Computed values

CoZnK2H6 [No. 164]; N12-SX; theoretical band gap 0.0 eV
CdPtSn [F-43m], on the lattice of MgPtSn; AM05; density of states within about 0.2 eV of the Fermi energy 0.386 states/eV per atom; ⟨vF⟩ 10.87 10⁵ m/s
Sc3HfBe8 [No. 69]; PBEsol+SOC; atomic volume 13 A^3/atom
Ga3Ni2Mg2 [No. 12]; TM (remark: doubtful: it includes the strain energy of another functional's geometry); E_f -0.4 eV per atom
Bi2Ba2O7 [No. 12]; DFT-HSE06; atomic volume 22 A^3/atom
Zr3V2S3Se7 [No. 156]; PBEsol+DMFT; theoretical band gap 0.0 eV
SnCo2Pd5 [No. 139]; DFT-HSE06; net spin moment 0.6 μ_B/atom
Ni9ScY2 [No. 166]; SevenNet-0 (machine-learned potential); C44 44.00 GPa; polycrystalline Poisson's ratio ν (Hill average) 0.344; speed of sound (longitudinal, polycrystalline) 5.318 km/s; transverse wave speed cT in a polycrystalline solid 2.594 km/s; Debye temperature from elastic constants 359.4 K
Ca8Te3SeF8 [No. 12], with the lattice vectors of Ca8Te3SeH8; DFT-r2SCAN (remark: doubtful); average electron effective mass 1.33 m_0
AgPt4Ca2Sb3 [No. 115]; r2SCAN+rVV10 (remark: doubtful); density of states within about 0.2 eV of the Fermi energy 0.382 states/eV per atom
InHg2Y2 [No. 127], (100) biaxial strain, ε = -3%; DFT-PBEsol; atomic volume 24 A^3/atom
Te2SbAsCl2 [No. 8]; r2SCAN+D3(BJ); ρ_calc 4.941 g/cm3; nearest-neighbor distance averaged over all atoms 2.713 Å; a-axis lattice constant 26.11 Å; b lattice parameter 4.008 Å; c 6.961 Å; β (conventional cell) 105.3 deg